crystal & space group & functional & ρλ along the worst axis [×10⁻¹⁶ Ω m²] \\
\hline
YRh2Si4 & Pnma & DFT (r2SCAN) & 95.4 \\